We ran r2SCAN on Co5Al3Ga3 (Imm2) and found that its DOS near EF (about ±0.4 eV) is 0.431 states/eV per atom.
We ran r2SCAN on the (11-20) surface of Cs2TcF6 (P-3m1) (6.2 Å film) (remark: doubtful: the average over energy may be far from the value at the Fermi level itself, and can even change the other way) and found that its DOS near EF (about ±0.2 eV) is 1.807 states/eV per atom.
When a (010) thin film of Zr3Pt3ZnAl2 (~12 Å thick ({10-10} of the parent hexagonal lattice), outermost Pt replaced by Cu) is calculated with PBEsol, the WF is 3.84 eV.
When SrMg2F6 (P-31m) is calculated with PBEsol, the a is 5.236 angstrom, the cell parameter along the c axis is 5.156 angstrom, the mass density is 3.394 g cm⁻³, the average nearest-neighbor distance is 2.037 angstrom and the minimum nearest-neighbour distance is 1.987 angstrom.
We ran SevenNet-0 (machine-learned potential) on titanium-site vanadium (6-fold site) in Ti3Fe4P4 (Immm) (1 out of 9) and found that its substitutional energy is 1.04 eV.
We ran PET-OMAD-S (machine-learned potential) on Y2Pt6Si (R-3m) and found that its C44 is 52.15 GPa, its Voigt-Reuss-Hill Poisson ratio ν_VRH is 0.344, its speed of sound (longitudinal, polycrystalline) is 4.219 km/s, its aggregate shear-wave velocity VS is 2.056 km/s and its θD^el is 266.2 K.
We ran HSE06 on the (100) surface of Co3Pt3Ni2 (Immm) (9.1 Å film) and found that its net magnetic moment μ is 1.15 μB/atom.
We ran HSEsol on a neutral H vacancy in Na3TeH (Pm-3m) (40-atom cell) and found that its theoretical width of the largest electronic gap close to EF is 1.374 eV, its theoretical electronic gap between occupied and empty levels is 1.083 eV, its cell spin magnetic moment is 1 μ_B and its largest local spin magnetic moment μ_spin is 0.021 μ_B.
We ran PBEsol on a neutral potassium-site vacancy in K2SrCr2O8 (R-3m) (periodic cell with 26 atoms) and found that its theoretical width of the largest electronic gap close to EF is 2.636 eV and its theoretical electronic gap between occupied and empty levels is 0.000 eV.
When the (11-20) surface of Nb4AgSnC2 (P-6m2) (6.3 Å thick layer) is calculated with LDA, the DOS near EF (about ±0.2 eV) is 0.677 states/eV per atom.
When a substitutional cobalt impurity (site 1 of 2) in Ge (P43212) (1 out of 48) is calculated with r2SCAN, the a is 5.934 angstrom, the cell parameter along the c axis is 7.090 angstrom, the average distance from the dopant site to its 4 nearest neighbors is 2.333 angstrom and the relative change in volume per atom is -0.847 %.
When the (100) surface of CaPd4In2 (P42/mnm) (11.7 Å thick layer) is calculated with optB88-vdW (remark: doubtful: it includes the strain energy of another functional's geometry), the surface energy is 1.11 J/m2.